| Formula | Symmetry | Method | Result |
|---|---|---|---|
| In₃Se₄ | No. 166 | r2SCAN+rVV10 | width of the hyperbolic frequency range 0.81 eV; average imaginary part of the interband relative permittivity (800–2500 nm) 5.5 |
| MnLa₄OSe₆ | No. 186 | r2SCAN | electron density-of-states effective mass 3.3 m_0; CB effective density of states at 300 K 1.5e+20 cm^-3; separation between the lowest conduction band and the next one of the same spin 0.00 eV; hole effective mass m_h* 1.5 m_0; valence-band density-of-states effective mass 2.8 m_0; 300 K effective density of valence-band states N_V 1.2e+20 cm^-3 |
| Ba2CaF8 | C2/m | r2SCAN | nearest-neighbour F–F distance 2.20 Å; shortest Ca–F bond length 2.27 Å; shortest Ba–F bond length 2.63 Å |
| ScCoNi | Imma | r2SCAN | interband part of Im ε(ω) at a photon energy of 0.5 eV 58; interband part of Im ε(ω) at a photon energy of 0.75 eV 64; interband part of Im ε(ω) at a photon energy of 1 eV 48; interband part of Im ε(ω) at a photon energy of 1.25 eV 42; interband part of Im ε(ω) at a photon energy of 1.5 eV 36; interband part of Im ε(ω) at a photon energy of 2 eV 25 |
| Sn₂PtLa₂ | No. 12 | r2SCAN | plasma frequency 2.13 eV; rms electron group velocity at E_F 2.66 ×10⁵ m/s; interconnect figure of merit ρλ 33.1 ×10⁻¹⁶ Ω m²; lowest Drude plasma frequency 1.72 eV; ω_p,max 2.39 eV; ρ × λ (best axis) 28.9 ×10⁻¹⁶ Ω m² |
| AgGe₃Te₄ | No. 6 | r2SCAN+rVV10 | C_abs/V of a small sphere in water (400–700 nm) 8.4 μm²/μm³; C_abs/V of a small sphere in water (700–1350 nm) 3.0 μm²/μm³ |
| ScIr5Ga4 | P4/mmm | r2SCAN | unscreened free-electron (Drude) plasma energy 5.16 eV; minimum unscreened ħω_p over polarizations 4.49 eV; lowest volume plasmon energy E_p 21.44 eV; fraction of incident sunlight absorbed by an opaque specimen 45 %; visible light transmittance of a 10 nm film 32 %; width of the hyperbolic frequency range 0.00 eV |
| C₁₄H₂₄N₂O₁₆S₂ | No. 2 | r2SCAN+rVV10 | ΔH_f -0.69 eV atom⁻¹ |